First-principles data

Pb23CdO24 (space group Amm2, orthorhombic), (010) slab | r2SCAN+rVV10 | surface energy γ: 0.7 J/m²
Sr8Bi11TaO38 (space group P2, monoclinic) | r²SCAN | mass density: 6.89 g/cc | energy relative to competing phases: 73 meV atom⁻¹ | cohesive energy of the solid: 4.40 eV per atom
Mg2Zr3TiC2 (space group P3m1, trigonal), (0001) slab | RPBE | ΔE_H (RPBE): -1.22 eV | *OH adsorption energy ΔE from RPBE: -2.45 eV | ΔE(*H) − ΔE(*OH) (GGA-RPBE): 1.23 eV
tetragonal dimolybdenum boride, (101) slab | r²SCAN | surface energy γ: 3.2 J/m²
Zr2AlSi (space group Amm2, orthorhombic), (111) slab, sites: 2 | the study of adsorption in the RPA (on RPBE's orbitals and structures) | RPA energy of atop CO relative to its most stable non-atop site: 0.51 eV
Mg5Te4S (space group I-4m2, tetragonal), (100) slab | the study of adsorption in HSE06+D4 (starting from r2SCAN+rVV10's structures) | adsorption energy E_ads of CO calculated using HSE06 with the D4 dispersion correction: -0.53 eV
Tl2ZrTe3 (space group P21/m, monoclinic) | r²SCAN | compression modulus: 24 GPa
La2FeGaO6 (space group P21/c, monoclinic) | r2SCAN+U | heat of formation: -2.9 eV per atom
AgMoO2(AsO4) (space group P212121, orthorhombic) | r²SCAN | heat of formation: -1.5 eV per atom
Ca2Cu2Ag (space group Cmmm, orthorhombic), (041) slab | r²SCAN | surface energy γ: 0.7 J/m²
Sr3Nb2O7 (space group I4/mmm, tetragonal), (110) slab | r²SCAN | workfunction: 2.5 eV
CdSiF6 (space group R-3, rhombohedral), (01-12) slab | r²SCAN | VBM depth below vacuum: 9.9 eV
Ca4Bi2O (space group I4/mmm, tetragonal) | r2SCAN+rVV10 | electron effective mass for density of states calculations: 0.32 mₑ | hole density-of-states effective mass: 0.70 mₑ | minimum CB to CB+1 separation ΔE_min around the CBM: 0.38 eV | electron effective mass in the lightest direction: 0.19 mₑ | m*_e along the heaviest axis: 1.08 mₑ | absolute CBM offset between spin channels: 0.00 eV
Cu2CdGeSe3S (space group Cm, monoclinic), (010) slab | r²SCAN (remark: on (010), next to Cd, Cu and Se) | E_ads(dissociated H2, adjacent fragments, r2SCAN): 0.03 eV
WCo7 (space group P-6m2, hexagonal), native Co interstitial | r²SCAN (remark: with one W atom pushed out of its site, with the framework broken) | binding energy of a single interstitial Co atom: -2.50 eV
calcium boride (space group Pm-3m, cubic) | r²SCAN | γ (most stable face and termination, B-rich limit): 2.09 J/m² | WF of the most easily formed facet in its most stable termination at the boron-rich chemical potential limit: 4.65 eV
La7Ti8RuSb8O48 (space group P312, trigonal), (11-20) slab | r²SCAN (remark: perhaps lowered by a distortion) | surface energy γ: 1.5 J/m²
Fe2Pt (space group I4/mmm, tetragonal) | r²SCAN | net magnetic moment μ: 2.1 μ_B/atom
LiTa6O15 (space group Pmc21, orthorhombic) | HSE | mass density: 7.59 g/cc | energy relative to competing phases: 80 meV atom⁻¹
Nb2Se (space group C2/m) | r²SCAN | net magnetic moment μ: 0.0 μ_B/atom
In2SiS (space group I-42d) | HSE06+D3 | volume per atom: 26 Å³ per atom
BiIrS (space group P213) | r²SCAN | mass density: 12.16 g/cc | energy relative to competing phases: -31 meV atom⁻¹ | cohesive energy of the solid: 4.46 eV per atom; vs expt.: density = 12.41 g/cm³ (pyrite type, 298 K, ordered, X-ray density)
Zr7O11N2 (space group P1), (-112) surface | r²SCAN | surface energy γ: 1.2 J/m²
Sr2Ru3O8 (space group C2/m) | r²SCAN | mass density: 5.60 g/cc | energy relative to competing phases: 39 meV atom⁻¹ | cohesive energy of the solid: 5.29 eV per atom